Computed values

RPBE gives Si-for-Sc substitution at the CSL interface of Al₃Sc(111) and WC-type TaN(0001) (Ta-terminated) (solute coverage 1 atom per 0.87 nm², 1:4 coincidence cell, 0° rotation, TaN strained -1.6% and -1.6%) (remark: the same calculation in r2SCAN missed its lab check; an idealized interface, with no sites tried inside the TaN; the conductor would break within itself first) a Rice-Wang change in the work of separation per solute atom (negative if embrittling) (solute on the TaN fracture surface) of -0.28 eV.
DFT-PBEsol gives interstitial B at the coincidence interface of C54 TiSi2(001) with bcc Ta(110) (one solute atom per 1.18 nm², matched at 6:15 surface cells, rotated by 10.7°, Ta strained by 1.6% and 0.2%, with a the shortest axis and c the longest) (remark: the same calculation in r2SCAN missed its lab check; an idealized interface, with no sites tried inside the Ta; the conductor would break within itself first) a Rice-Wang change in the work of separation per solute atom (negative if embrittling) (solute on the Ta fracture surface) of 0.24 eV.
DFT-PBEsol predicts that Cl at the Σ13 symmetric tilt grain boundary of bcc Mo with boundary plane (510) and tilt axis [001] (area per solute atom of 0.76 nm²) (remark: only its sign in r2SCAN was checked against measurements) has a Rice-Wang change in the work of separation per solute atom (negative if embrittling) (solute at its most stable site on either fracture surface) of -3.67 eV.
RPBE predicts that W at the hcp Ru (213̄1) twin grain boundary (area per solute atom of 0.93 nm²) (remark: only its sign in r2SCAN was checked against measurements) has a Rice-Wang change in the work of separation per solute atom (negative if embrittling) (solute at its most stable site on either fracture surface) of -0.14 eV.
DFT-PBEsol gives Ni-site Al at the (110) twin boundary in NiSi (MnP structure type) (area per solute atom of 0.68 nm²) (remark: not checked against measurements; the fracture surfaces are metastable; a lower, rearranged form isn't counted) a Rice-Wang change in the work of separation per solute atom (negative if embrittling) (solute at its most stable site on either fracture surface) of -1.77 eV.
RPBE predicts that interstitial fluorine at the coincidence boundary between the (110) face of tetragonal MoSi₂ and the Ti-terminated TiN(111) surface (solute coverage 1 atom per 0.71 nm², 4:9 coincidence cell, 0.1° rotation, TiN strained 0.9% and 0.6%) (remark: the same calculation in r2SCAN missed its lab check; an idealized interface, with no sites tried inside the TiN; the conductor would break within itself first) has a Rice-Wang change in the work of separation per solute atom (negative if embrittling) (solute on the TiN fracture surface) of -3.91 eV.
RPBE predicts that Si at the Σ13 (320)[001] symmetric tilt grain boundary in fcc Cu (area per solute atom of 0.69 nm²) (remark: only its sign in r2SCAN was checked against measurements) has a Rice-Wang change in the work of separation per solute atom (negative if embrittling) (solute at its most stable site on either fracture surface) of 0.02 eV.
RPBE predicts that O (interstitial) at the (111) Al₃Sc // (0001) Ru coincidence interface (1 solute per 0.87 nm², 3:13 surface unit cell match, twist angle 16.1°, Ru strain 2.7% and 2.7%) (remark: the same calculation in r2SCAN missed its lab check; an idealized interface, with no sites tried inside the Ru; the conductor would break within itself first) has a Rice-Wang change in the work of separation per solute atom (negative if embrittling) (solute on the Al3Sc fracture surface) of -1.13 eV.
DFT-r2SCAN predicts that Cl substituting for Cu at the metastable form of the coincidence interface of Al-terminated θ-CuAl2(001) with N-terminated WC-type TaN(0001) (one solute atom per 1.08 nm², matched at 3:15 surface cells, rotated by 15°, TaN strained by 0.1% and -3.7%) (remark: this method missed its lab check; an idealized interface, with no sites tried inside the TaN; the clean interface may be only metastable; a lower structure may exist; the fracture surfaces are metastable; a lower, rearranged form isn't counted; the conductor would break within itself first) has a Rice-Wang change in the work of separation per solute atom (negative if embrittling) (solute on the CuAl2 fracture surface) of -1.32 eV and a change in the work of separation per area (solute on the CuAl2 fracture surface) of -0.20 J/m².
DFT-r2SCAN predicts that interstitial B at the (101)[010] symmetric tilt grain boundary in θ-CuAl₂ (area per solute atom of 0.92 nm²) (remark: not checked against measurements; a lower structure of the clean boundary exists) has a Rice-Wang change in the work of separation per solute atom (negative if embrittling) (solute left where the cleavage finds it) of 0.06 eV, a change in the work of separation per area (solute left where the cleavage finds it) of 0.01 J/m² and a free-surface segregation energy from an interstitial site in bulk CuAl2 (negative if bound) (solute left where the cleavage finds it) of -0.33 eV.
DFT-r2SCAN gives Cl substituting for W at the (114)[1-10] symmetric tilt grain boundary in C11b WSi2 (one solute atom per 0.82 nm²) (remark: not checked against measurements) a Rice-Wang change in the work of separation per solute atom (negative if embrittling) (solute at its most stable site on either fracture surface) of -5.03 eV, a change in the work of separation per area (solute at its most stable site on either fracture surface) of -0.99 J/m² and a free-surface segregation energy from a substitutional site in bulk WSi2 (negative if bound) (solute at its most stable site on either fracture surface) of -7.38 eV.
RPBE gives Si at the coincidence interface of Mo(110) with Ru(0001) (one solute atom per 1.05 nm², matched at 15:16 surface cells, rotated by 24.7°, Ru strained by 3% and 0.9%) (remark: the same calculation in r2SCAN missed its lab check; an idealized interface, with no sites tried inside the Ru) a Rice-Wang change in the work of separation per solute atom (negative if embrittling) (solute on the Mo fracture surface) of -0.52 eV.
DFT-r2SCAN gives Mo→Al substitution (Mo in place of Al) at the Σ3 (111)[11̄0] symmetric tilt GB in CsCl-structure NiAl (area per solute atom of 0.57 nm²) (remark: not checked against measurements) a Rice-Wang change in the work of separation per solute atom (negative if embrittling) (solute at its most stable site on either fracture surface) of 0.02 eV, a change in the work of separation per area (solute at its most stable site on either fracture surface) of 0.01 J/m² and a free-surface segregation energy from a substitutional site in bulk NiAl (negative if bound) (solute at its most stable site on either fracture surface) of -0.79 eV.
RPBE gives O at the Σ5 (001) twist boundary in face-centred cubic Rh (area per solute atom of 0.72 nm²) (remark: only its sign in r2SCAN was checked against measurements) a Rice-Wang change in the work of separation per solute atom (negative if embrittling) (solute at its most stable site on either fracture surface) of -2.12 eV.
RPBE gives Cu substituting for Co at the coincidence interface of Si-terminated CoSi2(111) with Ta-terminated WC-type TaN(0001) (solute coverage 1 atom per 0.86 nm², 7:12 coincidence cell, 10.9° rotation, TaN strained -2.2% and -2.2%) (remark: the same calculation in r2SCAN missed its lab check; an idealized interface, with no sites tried inside the TaN; the conductor would break within itself first) a Rice-Wang change in the work of separation per solute atom (negative if embrittling) (solute on the TaN fracture surface) of 0.13 eV.
DFT-PBEsol gives interstitial O at the Al₃Sc(111)/N-terminated TiN(111) coincidence interface (solute coverage 1 atom per 0.87 nm², 1:4 coincidence cell, 0° rotation, TiN strained -3.4% and -3.4%) (remark: the same calculation in r2SCAN missed its lab check; an idealized interface, with no sites tried inside the TiN; the fracture surfaces are metastable; the conductor would break within itself first) a Rice-Wang change in the work of separation per solute atom (negative if embrittling) (solute on the TiN fracture surface) of 3.89 eV.
DFT-PBEsol predicts that N dopant in an interstitial position at the Σ5 [001](310) symmetric tilt grain boundary in RhAl of CsCl type (area per solute atom of 0.84 nm²) (remark: not checked against measurements) has a Rice-Wang change in the work of separation per solute atom (negative if embrittling) (solute left where the cleavage finds it) of 0.53 eV.
RPBE predicts that tantalum segregated at the Ru(0001)∥TiN(001) coincidence interface (solute coverage 1 atom per 1.01 nm², 16:11 coincidence cell, 4.3° rotation, TiN strained 3.1% and -0.2%) (remark: the same calculation in r2SCAN missed its lab check; an idealized interface, with no sites tried inside the TiN) has a Rice-Wang change in the work of separation per solute atom (negative if embrittling) (solute on the TiN fracture surface) of 4.86 eV.
DFT-r2SCAN predicts that Ti at the Σ3 (111)[1-10] symmetric tilt grain boundary in fcc Ir (one solute atom per 0.77 nm²) (remark: only its sign was checked against measurements) has a Rice-Wang change in the work of separation per solute atom (negative if embrittling) (solute at its most stable site on either fracture surface) of -0.35 eV and a change in the work of separation per area (solute at its most stable site on either fracture surface) of -0.07 J/m².
DFT-r2SCAN gives Bi at the coincidence interface of Cu(111) with Ru(0001) (one solute atom per 0.72 nm², matched at 13:12 surface cells, rotated by 16.1°, Ru strained by -2.7% and -2.7%) (remark: this method missed its lab check; an idealized interface, with no sites tried inside the Ru; the conductor would break within itself first) a Rice-Wang change in the work of separation per solute atom (negative if embrittling) (solute on the Cu fracture surface) of -2.39 eV and a change in the work of separation per area (solute on the Cu fracture surface) of -0.53 J/m².
DFT-PBEsol gives P substituting for Co at the coincidence interface of Si-terminated CoSi2(111) with Ti(0001) (1 solute per 0.86 nm², 7:12 surface unit cell match, twist angle 10.9°, Ti strain -2.2% and -2.2%) (remark: the same calculation in r2SCAN missed its lab check; an idealized interface, with no sites tried inside the Ti; the partner has distorted; the fracture surfaces are metastable; the interface was relaxed in a higher electronic state; the conductor would break within itself first) a Rice-Wang change in the work of separation per solute atom (negative if embrittling) (solute on the Ti fracture surface) of -1.68 eV.
DFT-PBEsol gives Ag at the coincidence interface of Cu(111) with β-Si3N4(0001) (one solute atom per 0.50 nm², matched at 9:1 surface cells, rotated by 0°, Si3N4 strained by -0.3% and -0.3%) (remark: the same calculation in r2SCAN missed its lab check; an idealized interface, with no sites tried inside the Si3N4; the conductor would break within itself first; the fracture surfaces are metastable) a Rice-Wang change in the work of separation per solute atom (negative if embrittling) (solute on the Cu fracture surface) of -0.46 eV.
DFT-PBEsol predicts that aluminum at the coincidence-lattice interface of rhodium (111) with the titanium-terminated (111) face of TiN (solute coverage 1 atom per 1.00 nm², 16:13 coincidence cell, 13.9° rotation, TiN strained -0.4% and -0.4%) (remark: the same calculation in r2SCAN missed its lab check; an idealized interface, with no sites tried inside the TiN; the conductor would break within itself first) has a Rice-Wang change in the work of separation per solute atom (negative if embrittling) (solute on the TiN fracture surface) of 1.89 eV.
DFT-r2SCAN gives interstitial H at the coincidence interface of Si-terminated CoSi2(111) with N-terminated wurtzite AlN(000-1) (one solute atom per 1.10 nm², matched at 9:13 surface cells, rotated by 13.9°, AlN strained by 0.7% and 0.7%) (remark: this method missed its lab check; an idealized interface, with no sites tried inside the AlN; the conductor would break within itself first) a Rice-Wang change in the work of separation per solute atom (negative if embrittling) (solute on the CoSi2 fracture surface) of -0.21 eV and a change in the work of separation per area (solute on the CoSi2 fracture surface) of -0.03 J/m².